{"formula": "diamond cubic Si", "sg": "Fd-3m", "case": "Al on Si's site next to a vacancy of Si, charge 0, spin 1/2, about C2h symmetry, nucleus: Si with 4 Si at 2.36 to 2.39 Å, 4.0 Å from the atom with the most spin, mean of 2 alike", "xc": "r²SCAN on HSE06 geometries", "remark": "sensitive to the k-mesh; the isotropic part lacks core polarization", "A_iso(²⁹Si) [MHz]": -8.41, "anisotropic part b of the silicon-29 hyperfine interaction (where A∥ = a + 2b) [MHz]": -1.87}
{"formula": "4H-CSi", "case": "Si vacancy complexed with O replacing C, 4H polytype, charge +1, spin 3/2, on the hexagonal site of C and the quasi-cubic site of Si, about Cs symmetry, nucleus: Si with 4 C at 1.83 to 1.89 Å, 1.83 Å from the atom with the most spin, mean of 2 alike", "xc": "PBEsol on HSE06 geometries", "remark": "a state with opposed spins is lower; not HSE06's ground state; the isotropic part lacks core polarization", "A_iso(²⁹Si) [MHz]": 8.63, "anisotropic part b of the silicon-29 hyperfine interaction (where A∥ = a + 2b) [MHz]": 0.09}